Task: estimate the HSE06-D3(BJ)//r2SCAN+rVV10 result for the etch step Br2(g) → Br (on a further H) + Br (on the site's own Ge and its neighbour Ge), with the surface's Ge-Ge (the named bond) and Ge-Ge and Ge-H parted, which frees HBr (the first reaction of Br2 near the Ge-Ge back bond of (*Ge)(*GeH)GeBr2; once the site has reacted with 1 HBr) on Ge(110) with every top Ge atom bearing a single H (surface unit cell of 1.36 nm²) (remark: r2SCAN+rVV10 missed its lab check on barriers; a lower path may exist; another bond may react more easily).
Answer: activation barrier relative to the adsorbed state 0.49 eV, transition-state energy relative to the separated reactants -0.01 eV and energy barrier for the back reaction 0.82 eV

Task: estimate the r2SCAN+rVV10 result for the reaction O-WF5* + Me2NNH2 → O-WF4(NHNMe2)* + HF (co-reactant's ligand exchange; following O-H* + WF6 → O-WF5* + HF; the grafted W is bonded to one O of the surface) on hydroxylated α-cristobalite SiO<sub>2</sub>(101) (single silanols, 4.9 OH/nm²) (1.63 nm² surface cell) (remark: this method missed its lab check on barriers).
Answer: energy barrier relative to the adsorbed reactants 0.92 eV, transition-state energy relative to the separated reactants -0.21 eV and backward activation energy from the adsorbed product complex 0.58 eV

Q: What does rev-vdW-DF2//r2SCAN+rVV10 give for the etch step (*Si)2(*SiH)SiBr + Br2(g) → (*Si)2SiBr2 + *SiHBr (Br2 breaking the Si-Si dimer bond) on (100) silicon with a 2×1 dimer reconstruction and every dimer atom singly H-terminated (1.18 nm² supercell) (remark: r2SCAN+rVV10 missed its lab check on barriers; a lower path may exist; for an etchant aimed at that atom, though a free one may go elsewhere)?
A: The activation barrier relative to the adsorbed reactants is 0.37 eV, the transition-state energy relative to the separated reactants is -0.06 eV and the effective barrier (largest energy rise from an earlier to a later state along the pathway) is 0.37 eV.

Task: estimate the HSE06-D3(BJ)//r2SCAN+rVV10 result for the reaction Hf-N-H* + TiCl4 → Hf-N-TiCl3* + HCl (next cycle's ligand exchange; following N-H* + HfCl4 → N-HfCl3* + HCl and then N-HfCl3* + NH3 → N-HfCl2(NH2)* + HCl and then N-HfCl2(NH2)* + NH3 → N-HfCl(NH2)2* + HCl and then N-HfCl(NH2)2* + NH3 → N-Hf(NH2)3* + HCl; the grafted Hf is bonded to one N and two NH2 of the surface) on β-Si3N4(0001) with 6.0 NH2 and 6.0 NH per nm² (1.50 nm² cell) (remark: r2SCAN+rVV10 missed its lab check on barriers; a higher saddle may lie on the way; a lower path may exist; the saddle covers only a later part of the step; the saddle may be that of another motion).
Answer: barrier height with respect to the start of the path 1.00 eV, transition-state energy relative to the separated reactants -1.47 eV and overall reaction barrier, maximum energy rise from any state to a subsequent state, including product desorption 1.34 eV